* C diffusion in bulk hcp Ru: r²SCAN (remark: this method missed its lab check) migration barrier of the interstitial C 1.46 eV